DFT results

crystal	system	functional	remark	result
1,2,4-triazole adsorbed on bare β-Mo2N(001)	coverage 0.69 per nm², intact	rev-vdW-DF2	the surface is metastable, as it has a lower form	shortest interfacial C-Mo bond, adsorbate C to substrate Mo 2.24 Å
CH3CHCHCCH adsorbed on Mo(321)	-	rev-vdW-DF2	-	nearest-neighbour C_ads–Mo_surf distance 2.17 Å; nearest-neighbour H_ads–Mo_surf distance 2.03 Å; maximum C-C bond length within the adsorbate 1.52 Å; d(C–H) in the adsorbate 1.16 Å